DFT results

Crystal; Symmetry; System; Method; DOS within ~0.2 eV of E_F [states/eV per atom]; Drude ħω_p (rms average over x, y and z) [eV]; Bulk resistivity × MFP, directional mean [10⁻¹⁶ Ω m²]; Elastic strain energy [meV atom⁻¹]; Mean in-plane stress σ_∥ (positive = tensile) [GPa]
TiWCu; P4/nmm; +1.2% biaxial strain in the (110) plane; r2SCAN; 0.498; 4.346; 12.22; 4.313; 3.881